Computed values

[ωB97M-V//ωB97X-D3(BJ)] polar dissociation of an isolated TaI2 molecule to TaI⁺ and I⁻ by electron impact (remark: not checked against measurements; a ground state's spin is unsure): thermochemical onset at 0 K = 7.88 eV
[scalar-relativistic r²SCAN] isolated neutral Cu–Ga atom pair, Cu → Ga (at rest), vs. E_lab, classical scattering on the repulsive part of V(r), lowest state found (remark: not checked against measurements): nuclear stopping cross-section εn at an incident energy of 191 eV = 340 eV Å², nuclear stopping cross-section εn at an incident energy of 573 eV = 649 eV Å², nuclear stopping cross-section εn at an incident energy of 1911 eV = 1160 eV Å², nuclear stopping cross-section εn at an incident energy of 5734 eV = 1760 eV Å²
[LDA on r²SCAN+rVV10 geometries] the 180° domain wall on (10-10) in R3c LiNbO3, the X wall, at +1% biaxial strain across the polar axis (remark: not checked against measurements; the cell's two walls differ): domain wall energy density = 130 mJ/m², activation energy per unit area for moving the entire domain wall one step = 16.4 mJ/m²
[HSE06 ΔSCF on r²SCAN+rVV10 geometries] hydroxylated monoclinic ZrO2(-111), with 4.5 bridging OH per nm², C atom (bonded to 2 H, C and S) of intact adsorbed EtSH, coverage 0.75 per nm² (remark: its lab check passed, but had no case like this; at best metastable, as a reacted form is lower): C 1s BE (vs. E_vac of the adsorbate-free surface, one-point calibration to experiment) = 290.47 eV
[r²SCAN+rVV10] model native oxide of Cu: Cu2O(100), bridging OH coverage 5.6 per nm², reaction O-H* + RuO4 → O* and (RuO4·H)*, 1.43 nm² supercell: Bader net atomic charge of the reacting H at the saddle point = 0.63 e
[TASK] V_O near the a-SiO2/a-InGaZnO4 interface, model 2, d_int = 6.6 Å (in a-InGaZnO4, from interface #1) (remark: one site in one model; shallow levels aren't counted; a nearby site is lower; a lower state of another sort isn't counted; a lower structure may be missing): thermodynamically stable charge state with EF at the valence band maximum of amorphous InGaZnO4 = 2 e, thermodynamically stable charge state for EF at the a-InGaZnO4 CBM = 0.00 e
[ωB97M-V//r²SCAN+rVV10] OH-terminated anatase TiO2(001) with 4.7 terminal OH groups per nm², reaction O-Ti(OiPr)3* + H2O → O-Ti(OH)(OiPr)2* + iPrOH (co-reactant's ligand exchange; following O-H* + Ti(OiPr)4 → O-Ti(OiPr)3* + iPrOH; the grafted Ti is bonded to one O and one OH of the surface), 1.28 nm² surface cell (remark: not checked against measurements; other bonds change too): energy change on going from the separated reactants to the separated products = 0.38 eV, product-complex energy relative to the separated reactants (products adsorbed, not yet desorbed) = -0.11 eV, desorption energy E_des (gaseous product) = 0.49 eV
[r²SCAN+rVV10//rev-vdW-DF2] surface reaction SiI2N(C(CH3)(NCH3))(CH3)(ads) → SiIN(C(CH3)(NCH3))(CH3)(ads) + I(ads) on RhSi(011) (MnP structure, Si termination, b < a < c) (remark: the same calculation in rev-vdW-DF2 missed its lab check; the saddle has no imaginary mode on a rigid slab): activation energy from the adsorbed reactant = 0.01 eV